Computed values

amorphous germanium-silicon-tellurium (43 at.% Ge, 27 at.% Si and 30 at.% Te)
functional: r2SCAN+rVV10
remark: a learned potential made the glass
density (d): 4.739 g/cc
Young's modulus E: 51.452 GPa
CN_avg: 3.403
bond length (mean): 2.512 Å
per-atom formation energy: 0.118 eV atom⁻¹

amorphous antimony-selenium (6 at.% Sb and 94 at.% Se)
functional: r2SCAN+rVV10
remark: a learned potential made the glass
density (d): 4.380 g/cc
Young's modulus E: 13.672 GPa
CN_avg: 2.080
bond length (mean): 2.411 Å
per-atom formation energy: 0.062 eV atom⁻¹

amorphous Hf53Sc27Si11Zr9 oxide
functional: r2SCAN+rVV10
remark: a learned potential made the glass
density (d): 6.847 g/cc
Young's modulus E: 128.099 GPa
average coordination number of the cations: 5.944
bond length (mean): 2.068 Å
per-atom formation energy: -3.632 eV atom⁻¹

amorphous Si93Sr7 oxide
functional: r2SCAN+rVV10
remark: a learned potential made the glass; the cells have voids
mass per unit volume: 2.37 g/cc

amorphous Zn58Ge22In14Sn6 oxide
functional: r2SCAN+rVV10
remark: a learned potential made the glass
mass per unit volume: 5.55 g/cc

amorphous Hf59Zr34Si7 oxide
functional: r2SCAN+rVV10
remark: a learned potential made the glass
density (d): 7.728 g/cc
Young's modulus E: 150.874 GPa
average coordination number of the cations: 6.305
bond length (mean): 2.096 Å
per-atom formation energy: -3.645 eV atom⁻¹

amorphous Si28.9Al5.9O61.9N3.3
functional: r2SCAN+rVV10
remark: a learned potential made the glass
mass per unit volume: 2.42 g/cc

amorphous germanium-antimony-tellurium (6 at.% Ge, 37 at.% Sb and 57 at.% Te)
functional: r2SCAN+rVV10
remark: a learned potential made the glass
density (d): 5.795 g/cc
Young's modulus E: 20.942 GPa
CN_avg: 2.723
bond length (mean): 2.878 Å
per-atom formation energy: 0.020 eV atom⁻¹